Simulation summary

Calculations on the reaction OH* + BuNH2 → C4H10N* + H2O (BuNH2 = butylamine) on amorphous SiO2 with 4.1 OH/nm² (1.45 nm² of surface per supercell) with ωB97M-V//r2SCAN+rVV10 (remark: not checked against measurements; one patch of a glass that a learned potential made; the slab has a lower form) yield a reaction energy (from the separated reactants to the separated products) of 0.23 eV and a reaction energy (from the separated reactants to the separated products, with the surface annealed) of 0.10 eV. With r2SCAN, we obtain for Y2Ni2In in Cmmm (r2SCAN structure, axes c < a < b) a product ρλ of resistivity and mean free path (constant mean free path, along a) of 10.2 ×10⁻¹⁶ Ω m², a product ρλ of resistivity and mean free path (constant mean free path, along b) of 32.4 ×10⁻¹⁶ Ω m², a product ρλ of resistivity and mean free path (constant mean free path, along c) of 12.6 ×10⁻¹⁶ Ω m² and a product ρλ of resistivity and mean free path (constant mean free path, from the conductivity's mean over directions) of 14.4 ×10⁻¹⁶ Ω m². With CCSD(T)//PBE0-D3(BJ), we obtain for the gas-phase reaction GaMe2(NEt2) → GaMe2(NHEt) + C2H4 (remark: not checked against measurements) an activation enthalpy at 298 K (one step) of 283.1 kJ/mol. With DD-r2SCAN, we obtain for an Au interstitial defect in β-silicon nitride (spin magnetic moments of 0 and 1 μB in charge states +1 and 0, respectively) (remark: from an extrapolated curve; such barriers missed their lab check, and real ones can be far lower) a classical capture barrier from the configuration-coordinate curves (electron capture at charge +1) of 1.16 eV. With RPBE//rev-vdW-DF2, we obtain for SiClN(CH3)2* dissociation to N(CH3)2* + SiCl* on TaSi2(10-12)-Si an activation barrier from the adsorbed reactant of 0.30 eV. With LAK ΔSCF on r2SCAN geometries, we obtain for an O atom (bonded to 2 Si at 1.62 to 1.64 Å with an angle of 130°; 4.7 Å into the amorphous SiO2 from the electrode's outer plane) in a stack of amorphous SiO2 between W(110) electrodes with 1.8 more O per nm² (remark: atoms' shifts narrowly missed their lab check; one small model of the interface; the stack has a lower, rebuilt form; the shift's zero is unsure by a few tenths of an eV) a core-level O 1s binding-energy shift (relative to the mean line 3 to 5.5 Å from the metal in the amorphous SiO2) of 0.08 eV. With HSE06 (relaxed in HSE06), we obtain for interstitial N2 in a-InGaZnO with In:Ga:Zn = 5:1:3 (vs. gas-phase N2, Fermi level set to the CB edge) (remark: a learned potential made the glass; not checked against measurements; without dispersion) a standard deviation over sites beside voids of the formation energy (charge 0) of 0.56 eV. Calculations on an O atom (neighbours Ga at 2.05 Å (which has 6 O), Zn at 2.05 Å (5 O), Ga at 2.09 Å (4 O), In at 2.15 Å (5 O); 2.85 Å from the defect) at an O vacancy (charge 0; the missing O was bonded to 2 Ga and 1 Zn; nearest metals Ga at 1.6 Å, Zn at 1.6 Å, Ga at 1.7 Å, Zn at 3.1 Å and In at 3.3 Å) in non-crystalline InGaZnO4 with LAK on r2SCAN geometries (remark: such values missed their lab check; a learned potential made the glass) yield a quadrupole coupling C_Q of ¹⁷O of 2.60 MHz and a field-gradient asymmetry η of 0.35. Calculations on an O atom (bonded to 2 In and 1 Ga; 2.97 Å from the defect) (the lower in shift of 2 such) at interstitial H (charge -1; as H on metal; nearest metals In at 1.9 Å, In at 2.0 Å, In at 2.8 Å, In at 3.1 Å and In at 3.4 Å) in amorphous In-Ga-Zn oxide (In:Ga:Zn = 2:2:1) with r2SCAN (remark: not checked against measurements; a learned potential made the glass; usually not the lowest form at this charge; without the cell's charged background, about 0.2 eV higher per unit of positive charge; with the core hole its sign may differ) yield an initial-state O 1s binding-energy shift (relative to its element's mean in the defect-free film) of -0.49 eV and an initial-state O 1s binding-energy shift (relative to the same atom without the defect) of 0.29 eV. Calculations on gaseous TaI2⁻ (triplet, anion of: tantalum diiodide) with r2SCAN-D4//ωB97X-D3(BJ) (remark: the singlet is spin-contaminated, so the true gap is probably about twice this; a ground state's spin is unsure) yield an electronic energy of the singlet relative to the triplet of -0.01 eV. With HSE06, we obtain for a H interstitial defect complexed with a native F interstitial in cubic calcium fluoride (most stable configuration of each charge state) (remark: the supercell may bias an open shell's anisotropy; not checked against measurements) a change in formation energy at a hydrostatic volume change of -1.5% (charge +1, Fermi level at the valence band top) of 124 meV, a change in formation energy at a hydrostatic volume change of +1.5% (charge +1, Fermi level at the valence band top) of -126 meV, a change in formation energy at -2% biaxial strain in the (001) plane in the most favourable orientation (charge +1, Fermi level at the valence band top) of 277 meV, a change in formation energy at +2% biaxial strain in the (001) plane in the most favourable orientation (charge +1, Fermi level at the valence band top) of -152 meV, a change in formation energy at -1% strain under uniaxial stress along [110] in the most favourable orientation (charge +1, Fermi level at the valence band top) of 5 meV and a change in formation energy at +1% strain under uniaxial stress along [110] in the most favourable orientation (charge +1, Fermi level at the valence band top) of -54 meV. With RPBE//r2SCAN+rVV10, we obtain for the reaction Hf* + 4 F* + 2 Hacnac(g) → Hf vacancy + HfF2(acnac)2(g) + 2 HF(g) (acnac = 4-iminopent-2-en-2-olate) at a top Hf atom (originally bonded to already come out onto the surface, 6.3 Å from its site, and has 6 F) on fluorinated monoclinic HfO2(-111) surface at a F coverage of 18.3 nm⁻² (surface: rebuilt, cell area: 1.31 nm²) (remark: r2SCAN+rVV10 missed its lab check on which materials etch; the surface has many rebuilt forms, and lower ones may exist; the surface is metastable, as it has a lower form) an overall reaction energy per atom removed of 1.52 eV.